Computed values

Crystal & Space group & Theory & Static dielectric constant \\
\hline
KAgF6 & R-3m & PBEsol & 6.2 \\